First-principles data

HSE06 run on Sc3Rh (Pnma, orthorhombic), (001) slab, d_slab = 9.0 Å finished: density of states within about 0.2 eV of the Fermi level = 0.636 states/eV per atom
PBEsol run on Ta2Nb2CN3 (P-3m1, trigonal) finished: volume = 10.8 Å³/atom